cubic TaC (No. 225), O_i migration by r2SCAN+rVV10 on rescaled r2SCAN geometries (remark: not checked against measurements) -> migration barrier for 3D diffusion without ZPE correction 0.94 eV, ZPE-corrected 3D migration barrier (ZPE from r2SCAN) 0.90 eV
the reaction CH3O* → CH3* + O* on Ru/Si-terminated CsCl-type RuSi(110) by rev-vdW-DF2 (remark: the program warned about an electronic state) -> transition-state C–O bond length for the bond being broken 2.23 angstrom, magnitude of the imaginary frequency at the transition state in the rigid-slab approximation 349 cm-1, q_ads(TS), net Bader charge -1.11 e, zero-point energy contribution to the forward activation barrier -0.12 eV
gas-phase reaction AlCl2(OtBu) → AlCl2(OH) + Me2C=CH2 by PBE0-D3(BJ) -> imaginary frequency of the transition state (absolute value) 1368 cm-1, length of the C-H bond being cleaved at the first-order saddle point 1.245 angstrom, length of the O-C bond being cleaved at the first-order saddle point 2.185 angstrom, d(O-H) of the forming bond in the transition state 1.426 angstrom
hexagonal Al3Zr4 (No. 191), jump of one host Zr atom into a neighboring Zr vacancy, 3.4 Å jump with fractional vector 0.33, 0.67, 0.24, from the 2e Zr site to the 2d Zr site by LAK + a wind-force scattering model (remark: the same calculation in r2SCAN missed its lab check; the calculated sign isn't robust; its sign is often wrong in transition metals) -> electromigration wind-force coefficient K, Z*_wind × ρ, with j parallel to the jump vector (negative = force in the direction of electron flow) 13 μΩ·cm
amorphous InGaZnO4 with a low mass density of 5.53 g cm⁻³, O atom (bonded to 2 Ga and 1 Zn at 1.83 to 1.99 Å), defect-free, quenched sample 4 by DFT (r2SCAN) (remark: such values missed their lab check; a learned potential made the glass) -> ¹⁷O quadrupolar coupling constant C_Q 5.70 MHz, quadrupolar asymmetry 0.47
the reaction CCHCHCHCC* → CCHCHCHC* + C* on Rh(211) by harmonic transition-state theory on optB88-vdW//rev-vdW-DF2 (remark: the same calculation in rev-vdW-DF2 missed its lab check on barriers) -> log10 of the forward rate coefficient in s⁻¹ at 200 °C 0.5, log10 of the forward rate coefficient in s⁻¹ at 300 °C 2.8, log10 of the forward rate coefficient in s⁻¹ at 400 °C 4.4, log10 of the site-normalized backward rate constant in s⁻¹ at unit coverages, 300 °C -2.8
an O vacancy near the interface of amorphous HfO2 on amorphous SiO2, 1.5 Å into the amorphous SiO2 from interface 1, total charge +2, reaction: H in the O vacancy + H on a nearby anion → the vacancy + H2 by HISS (remark: one path at one site in one model; more than one step, with one saddle converged; not checked against measurements) -> back-reaction barrier, E_b,rev 1.40 eV
Pca2_1 ZrO2:(La,Ce) with 12.5% La and 6.25% Ce on the cation sublattice and 3.12% charge-compensating V_O on the O sublattice, stress-free, one quasi-random Zr26La4Ce2O62 cell by hybrid DFT (HSE06) (remark: not checked against measurements; the polar phase is strongly distorted) -> unit-cell edge length a 5.296 angstrom, unit-cell parameter b 5.179 angstrom, c-axis lattice parameter 5.184 angstrom
amorphous In-Ga-Zn oxide (In:Ga:Zn = 3:1:1), O atom (bonded to 1 In and 2 Ga; 3.03 Å from the defect) at interstitial H (charge +1; as a hydroxyl; nearest metals In at 2.6 Å, In at 2.6 Å, In at 3.0 Å, Ga at 3.2 Å and In at 3.8 Å) by DFT (r2SCAN) (remark: such values missed their lab check; a learned potential made the glass) -> ¹⁷O quadrupolar coupling constant C_Q 4.87 MHz, quadrupolar asymmetry 0.56
surface step CH3N(C)CHCN(CH)CH3* + O* → CH3N(C)CHCN(C)CH3* + OH* on the (0001) face of cobalt by r2SCAN+rVV10//rev-vdW-DF2 (remark: the same calculation in rev-vdW-DF2 missed its lab check) -> ΔE‡ from the separately adsorbed reactants 0.98 eV
amorphous In-Ga-Zn-O (In:Ga:Zn = 1:1:2), O atom (bonded to 1 Ga and 2 Zn; 3.70 Å from the defect) at an O vacancy (charge 0; the missing O was bonded to 1 In, 1 Ga and 2 Zn; nearest metals In at 1.5 Å, Zn at 2.2 Å, Zn at 2.3 Å, Ga at 2.7 Å and Zn at 3.5 Å) by HSE06 on r2SCAN geometries (remark: such values missed their lab check; a learned potential made the glass) -> ¹⁷O quadrupolar coupling constant C_Q 4.58 MHz
breakup of the free negative ion CoOBr2⁻ into CoOBr and Br⁻ fragments by ωB97M-V//ωB97X-D3(BJ) (remark: not checked against measurements; the double hybrid and the other functionals disagree) -> ΔE of dissociation at 0 K 2.53 eV
amorphous In-Ga-Zn-O (In:Ga:Zn = 2:1:2), Zn atom (bonded to 4 O; 2.40 Å from the defect) at interstitial H (charge -1; as a hydroxyl; nearest metals Zn at 2.4 Å, In at 2.5 Å, Zn at 2.7 Å, Zn at 2.7 Å and In at 2.9 Å) by LAK on r2SCAN geometries (remark: such values missed their lab check; a learned potential made the glass; metals trap two of the electrons, and in HSE06 such forms are almost never as stable as charge +1; includes a lasting rearrangement of the glass; the sign means little, as η is near 1) -> ⁶⁷Zn quadrupole coupling constant (C_Q) -16.3 MHz
erbium-doped Hf0.5Zr0.5O2 in the polar Pca2_1 phase, Er on 6.25% of cation sites with compensating V_O on 1.56% of O sites, stress-free, one quasi-random Hf15Zr15Er2O63 cell by DFT (LDA) (remark: not checked against measurements) -> Hill average of the bulk modulus, K_H 226 GPa, isotropic aggregate shear modulus, (G_V + G_R)/2 106 GPa
amorphous Al2O3 with 7.2 OH per 100 Å² of surface, reaction [C6H5O]* + MoO2Cl2 → Cl* + [C6H5O]MoO2Cl at a full inhibitor layer of phenol (bound by phenol + OH* → C6H5O* + H2O; 3.6 per nm²), less one molecule per cell,, 1.11 nm² cell, gas at 10 Pa by transition-state theory on optB88-vdW//r2SCAN+rVV10 (remark: not checked against measurements; from a constrained structure, not a true saddle; one patch of a glass that a learned potential made; the slab has a lower form; the top may be a constrained point on the way into the layer; with estimated vibrations) -> log10 of the forward rate constant from the adsorbed state (s⁻¹) at 400 °C 4.7
Si30C10O55H30 supercell representing OSG (SiCOH) with 1 terminal methyl per 3 Si, one H2O molecule, at one cell's bottleneck, in a ring of 10 Si and 10 O atoms, centred 2.58 Å from the nearest atom of the undisturbed glass, closest contact H to O 1.86 Å by r2SCAN+rVV10 (remark: the glass is a bond-switching model) -> jump distance 3.3 angstrom, largest net host-atom displacement for the hop across the barrier 0.4 angstrom, energy barrier for that single jump from its higher-energy side at coarser settings 0.13 eV, diffusion barrier of that individual hop from its more stable site, with coarser settings 0.28 eV
reactant complex of the gas-phase protolysis Ir(acac)(CO)2 + HN(CH3)2 → Ir(N(CH3)2)(CO)2 + Hacac, singlet; Hacac: acetylacetone (enol), acac: acetylacetonate by ωB97X-D3(BJ) -> r(Ir–O) of the scissile bond 2.02 angstrom, Ir-O Mayer bond order (bond broken by the reaction) 0.46, r(H–N) of the scissile bond 1.04 angstrom, H-N Mayer bond order (bond broken by the reaction) 0.89, distance between the Ir and N atoms that become bonded in the reaction 2.13 angstrom, MBO(Ir–N) for the bond formed during the reaction 0.48
gaseous TaCl(OEt)⁺, triplet, cation of: chloro(ethoxo)tantalum by ωB97X-D3(BJ) (remark: a ground state's spin is unsure) -> zero-point energy 1.958 eV
non-crystalline Si3N4 with surface concentrations [NH2] = 4.3 nm⁻² and [NH] = 4.3 nm⁻², etch step (*N)3Si(NH2) + H2O(g) → (*N)3Si(OH) + NH3(g) (H2O replacing NH2), at the Si that starts bonded to N at 1.73, N at 1.73, N at 1.79 and N at 1.79 Å, whose 1.73 Å bond breaks, 1.16 nm² cell by transition-state theory on HSE06-D3(BJ)//r2SCAN+rVV10 (remark: r2SCAN+rVV10 missed its lab check on barriers; its edge-sharing tetrahedra may be unusually reactive; one patch of a glass that a learned potential made; one site of one small amorphous model; the surface is metastable, as it has a lower form) -> log10(r/s⁻¹) for barrier crossing per vacant site from the gas at 1 Torr and 250 °C -5.0, log10(r/s⁻¹) for barrier crossing per vacant site from the gas at 1 Torr and 600 °C -2.4, log10 of the forward rate constant (s⁻¹) at 25 °C, starting from the adsorbed reactant -10.9, log10 of the forward rate constant (s⁻¹) at 250 °C, starting from the adsorbed reactant -1.0, log10 of the forward rate constant (s⁻¹) at 600 °C, starting from the adsorbed reactant 4.2
vacancy-compensated Al-doped HfO2 (monoclinic, P21/c) with 12.5% Al on cation sites and 3.12% vacancies on O sites, clamped to the polar phase's (111) plane at +2% biaxial strain, in its own lowest orientation, one quasi-random Hf28Al4O62 cell by r2SCAN+rVV10 (remark: not checked against measurements; the monoclinic phase is strongly distorted) -> mean static dielectric constant at fixed strain 22.7, clamped static ε_⊥, with the long axis at approx. 55° and the twofold axis at approx. 55° to the film normal and the normal within its acute angle 18.2, average ion-clamped dielectric constant ε_∞ 4.32, lowest principal static dielectric constant at constant strain 16.0, intermediate principal clamped static permittivity ε^S 21.6, maximum principal static dielectric constant, strain-clamped 30.6
cubic Si (No. 227), V on Si's site at the 30° Shockley partial, Burgers vector 1/6⟨112⟩, line along ⟨110⟩, glide plane (111), core structure: glide set, with its core atoms paired along the line, one defect per 15.4 Å of line by dielectric-dependent r2SCAN hybrid on r2SCAN geometries (remark: the same calculation in r2SCAN missed its lab check; for the charge and state that HSE06 prefers) -> E_b to the dislocation (q = -1, E_b > 0 attractive) 0.50 eV
SiH3SiH2SiH2 adsorbate on a Sc/Si-terminated ScSi(010) slab (bulk axes c < a < b) by RPBE//rev-vdW-DF2 (remark: the same calculation in rev-vdW-DF2 missed its lab check; the program warned about an electronic state) -> reaction energy of formation from gaseous SiH4 and gaseous H2 -0.98 eV
m-HfO2, Si-C pair (Si_Hf–C_O), charge +2, at a 3-fold site of O, C1 symmetry by DFT (r2SCAN) -> ⟨d(C–O)⟩ over 2 O neighbors of the defect C 1.457 angstrom, ⟨d(Si–O)⟩ over 2 O neighbors of the defect Si 1.748 angstrom, net spin magnetic moment 0 Bohr magnetons
cubic AlN (No. 216), extrinsic stacking fault on (111) by PBEsol on r2SCAN geometries -> electron potential energy discontinuity at the fault, positive if higher on the cation-face side 0.476 eV